| Formula | Space group | Theory | Result |
|---|---|---|---|
| LaAu5 | F-43m, no. 216 | r²SCAN | La 5d projected DOS at the Fermi level (states/eV per La atom) 1.06; La 4f projected DOS at the Fermi level (states/eV per La atom) 0.11; Au 5d projected DOS at the Fermi level (states/eV per Au atom) 0.12 |
| Ca2Ag3TaO6 | C2/m, no. 12 | r²SCAN | single-crystal elastic constant C44 9.1 GPa; single-crystal elastic constant C55 11.9 GPa; single-crystal elastic constant C66 46.6 GPa; single-crystal elastic constant C15 1.3 GPa; single-crystal elastic constant C25 -1.1 GPa; single-crystal elastic constant C35 -2.1 GPa |